DFT results

[r2SCAN meta-GGA] Al2B4N3P3 in C222: longest center-to-vertex distance in the P coordination polyhedron = 2.258 Å